At the transition-state theory on r2SCAN+rVV10 (no better than guessing on published processes) level, the initial uptake of tricarbonyl(trimethylenemethane)ruthenium after the inhibitor 3-hexyne (100 Pa; a full layer wherever it stays) on pristine Ru(0001) compared to a-TiO2 with a surface OH density of 4.1 per nm² (precursor at 10 Pa) (remark: this method missed its lab check on sticking probabilities; first steps on ideal surfaces, not a film's selectivity; one patch of a glass that a learned potential made; the limits are for a further step that takes 1 s or no time; this approach missed its lab check on selectivity; uptake on Ru(0001) is rough; uptake on TiO2 is rough) shows a lower bound on the orders of magnitude by which uptake is faster on Ru(0001) than on TiO2 at 150 °C of 2.0, a lower bound on the orders of magnitude by which uptake is faster on Ru(0001) than on TiO2 at 350 °C of -8.9, a maximum log10 ratio of uptake rates, Ru(0001) over TiO2, at 150 °C (upper bound) of 3.7 and a maximum log10 ratio of uptake rates, Ru(0001) over TiO2, at 350 °C (upper bound) of -7.0.